formation of Mo(NH2)(PF3)2* and H* from Mo(NH3)(PF3)2* on the Mo/N-terminated β-Mo2N(001) slab
functional: rev-vdW-DF2
stretched N-H bond length in the TS geometry (bond breaking): 1.36 Å
ν_imag of the transition state (magnitude, slab frozen): 1150 cm⁻¹
Bader charge on the adsorbate in the transition state (net): -0.88 e
zero-point vibrational energy correction to the forward reaction barrier: -0.16 eV

tetragonal P42/nmc phase of HfO2 with 3.12% of the O sublattice left vacant without charge compensation, in its most stable orientation for a coherent match to the (111) plane of the polar polymorph under -2% biaxial strain, Hf32O62 supercell
functional: r2SCAN+rVV10
remark: the tetragonal cell is distorted, and is tetragonal only on average
ρ: 10.322 g/cm^3
effective frequency of the polar lattice vibrations: 294 cm⁻¹